## CoCrTe₄ (P2/m)
r²SCAN+rVV10 results
V_zz at the Co nucleus: 1.33 ×10²¹ V/m²
Co-site field-gradient asymmetry parameter: 0.29
abs(C_Q) for Co: 13.5 MHz
position of the highest-frequency peak in the cobalt NQR spectrum: 2.88 MHz
V_zz at the Cr nucleus: -0.36 ×10²¹ V/m²
Cr-site field-gradient asymmetry parameter: 0.01